Calculated properties

Task: estimate the DFT-LDA result for a neutral Al-on-Sc antisite (site 1 of 2) in Sc2AlN3 (C2/m, no. 12) (36-atom simulation cell, with respect to the elemental phases) (remark: doubtful).
Answer: defect formation enthalpy ΔHf 1.7 eV

Q: What does DFT (PBEsol) give for a neutral vacancy on the In sublattice (site 1 of 2) in bixbyite In2O3 (Ia-3, no. 206) (40-atom supercell, In-rich conditions) (remark: doubtful)?
A: The defect formation enthalpy ΔHf is 9.2 eV.

Q: What does DFT (PBE) give for a neutral vacancy on the Ge sublattice in GeSi2N4 (Imma, no. 74) (56-atom simulation cell, with respect to the elemental phases)?
A: The defect formation enthalpy ΔHf is 6.4 eV.

Task: estimate the LAK result for a neutral P-on-In antisite in CuPt-ordered In0.5Ga0.5P (R3m, no. 160) (28-atom simulation cell, with respect to the elemental phases) (remark: doubtful: it includes the strain energy of another functional's geometry).
Answer: defect formation enthalpy ΔHf 2.2 eV

Q: What does PET-OMat-S (machine-learned potential) give for a neutral Mo interstitial in TaMoS2Te2 (P-6m2, no. 187) (24-atom simulation cell, with respect to the elemental phases) (remark: doubtful: it includes the strain energy of another functional's geometry)?
A: The defect formation enthalpy ΔHf is 1.6 eV.

Q: What does DFT (PBEsol) give for a neutral N interstitial in Li16Nb2N8O (R-3, no. 148) (27-atom simulation cell, with respect to the elemental phases) (remark: doubtful: it includes the strain energy of another functional's geometry)?
A: The defect formation enthalpy ΔHf is 1.9 eV.

Q: What does DFT (PBE) give for a neutral Si interstitial in CdSiN2 (R3m, no. 160) (28-atom simulation cell, with respect to the elemental phases) (remark: doubtful)?
A: The defect formation enthalpy ΔHf is -0.1 eV.

Task: estimate the PBE+D3(BJ) result for a neutral vacancy on the W sublattice (site 2 of 4) in ordered WS0.25Se1.75 (P3m1, no. 156) (36-atom simulation cell, with respect to the elemental phases).
Answer: defect formation enthalpy ΔHf 4.9 eV

Q: What does DFT (PBE) give for a neutral O interstitial in tetragonal WSi2 (I4/mmm, no. 139) (27-atom supercell at -2.4% equibiaxial strain parallel to (001), W-rich growth conditions)?
A: The defect formation enthalpy ΔHf is 3.0 eV.

Task: estimate the DFT-LDA result for a neutral vacancy on the Se sublattice (3-fold site) in a sheet of ordered Sb2S0.5SeTe1.5 (20-atom simulation cell, with respect to the elemental phases) (remark: doubtful: it includes the strain energy of another functional's geometry).
Answer: defect formation enthalpy ΔHf 1.4 eV

Task: estimate the DFT (PBE) result for a neutral Pb vacancy (site 2 of 2) in PbSiGe2 (P1) (32-atom cell, from the pure elements) (remark: doubtful: it relaxed to a cell whose proportions differ from the given one's by over 8%).
Answer: defect formation enthalpy ΔHf 1.4 eV

Task: estimate the r2SCAN meta-GGA result for a neutral vacancy on the Ta sublattice in ordered Ta0.25Nb0.75C (Pm-3m, no. 221) (32-atom simulation cell, with respect to the elemental phases) (remark: doubtful: it includes the strain energy of another functional's geometry).
Answer: defect formation enthalpy ΔHf 4.4 eV

Q: What does SevenNet-l3i5 (machine-learned potential) give for a neutral As-on-In antisite (site 1 of 4) in ordered InP0.125As0.875 (R3, no. 146) (32-atom simulation cell, with respect to the elemental phases)?
A: The defect formation enthalpy ΔHf is 0.6 eV.

Task: estimate the DFT-LDA result for a neutral Al-on-P antisite in GaAl2PAs2 (P3m1, no. 156) (24-atom simulation cell, with respect to the elemental phases) (remark: doubtful: it includes the strain energy of another functional's geometry).
Answer: defect formation enthalpy ΔHf 3.7 eV

Q: What does MACE-MPA-0 (machine-learned potential) give for a neutral vacancy on the Te sublattice (site 6 of 6) in a sheet of Bi2InSbTe6 (20-atom simulation cell, with respect to the elemental phases)?
A: The defect formation enthalpy ΔHf is 0.8 eV.

Task: estimate the PET-OMat-S (machine-learned potential) result for a neutral Cu-on-Rh antisite in CuRh2Se4 (I41/amd) (28-atom cell, from the pure elements).
Answer: defect formation enthalpy ΔHf 1.1 eV

Task: estimate the r2SCAN meta-GGA result for a neutral In vacancy in InCu3O2 (R-3m) (24-atom cell, from the pure elements).
Answer: defect formation enthalpy ΔHf 0.7 eV

Q: What does r2SCAN+D3(BJ) give for a neutral vacancy on the Ge sublattice in GeSi2C3 (P3m1, no. 156) (24-atom simulation cell, with respect to the elemental phases) (remark: doubtful: it includes the strain energy of another functional's geometry)?
A: The defect formation enthalpy ΔHf is 6.3 eV.

Task: estimate the r2SCAN+D4 result for a neutral vacancy on the Li sublattice (site 2 of 2) in Li3PS4 (I-42m, no. 121) (32-atom simulation cell, with respect to the elemental phases) (remark: doubtful: it includes the strain energy of another functional's geometry).
Answer: defect formation enthalpy ΔHf 4.0 eV

Task: estimate the DFT (PBEsol) result for a neutral Ge-on-Si antisite in WGeSi (I4mm) (27-atom cell, from the pure elements).
Answer: defect formation enthalpy ΔHf 0.6 eV

Task: estimate the DFT (PBE) result for a neutral N vacancy (next to 2 Nb and 4 Ta) in TaNbN2 (Pmma) (32-atom cell, from the pure elements).
Answer: defect formation enthalpy ΔHf 2.6 eV

Task: estimate the DFT (PBE) result for a neutral vacancy on the Mg sublattice (site 1 of 3) in Mg2ZnO3 (C2/m, no. 12) (36-atom simulation cell, with respect to the elemental phases).
Answer: defect formation enthalpy ΔHf 7.2 eV

Task: estimate the rev-vdW-DF2 result for a neutral Se interstitial in ZrSSe (P63mc, no. 186) (24-atom simulation cell, with respect to the elemental phases).
Answer: defect formation enthalpy ΔHf 0.7 eV

Q: What does MACE-MPA-0 (machine-learned potential) give for a neutral vacancy on the Fe sublattice (next to 8 Fe) in Mn3Fe5 (Im-3m, no. 229) (32-atom supercell, Fe-rich conditions)?
A: The defect formation enthalpy ΔHf is 1.9 eV.

Q: What does MACE-MPA-0 (machine-learned potential) give for a neutral S-on-Al antisite in Al2CS (R-3m, no. 166) (28-atom simulation cell, with respect to the elemental phases)?
A: The defect formation enthalpy ΔHf is 3.6 eV.

Task: estimate the DFT (PBEsol) result for a neutral vacancy on the In sublattice in Zr2InC MAX phase (32-atom simulation cell, with respect to the elemental phases).
Answer: defect formation enthalpy ΔHf 2.7 eV

Q: What does PBE+D3(BJ) give for a neutral Ga-on-Te antisite in Ga2TeSe (P63mc) (32-atom cell, from the pure elements) (remark: doubtful)?
A: The defect formation enthalpy ΔHf is 2.0 eV.

Q: What does PET-OMat-S (machine-learned potential) give for a neutral Li interstitial in In2AlGaS6 (R3) (30-atom cell, from the pure elements)?
A: The defect formation enthalpy ΔHf is -1.4 eV.

Task: estimate the DFT (PBEsol) result for a neutral vacancy on the W sublattice in delta-WN (P-6m2, no. 187) (36-atom supercell, W-rich conditions).
Answer: defect formation enthalpy ΔHf -2.7 eV

Q: What does DFT (PBE) give for a neutral C interstitial in MoCrAl (I4mm, no. 107) (27-atom simulation cell, with respect to the elemental phases) (remark: doubtful)?
A: The defect formation enthalpy ΔHf is 0.1 eV.

Q: What does MACE-MPA-0 (machine-learned potential) give for a neutral vacancy on the Se sublattice in a sheet of HfSe2 (36-atom supercell, Hf-rich conditions)?
A: The defect formation enthalpy ΔHf is 0.7 eV.

Q: What does DFT (PBE) give for a neutral Al vacancy in BAlPSb (Pmm2) (32-atom cell, from the pure elements) (remark: doubtful)?
A: The defect formation enthalpy ΔHf is -1.3 eV.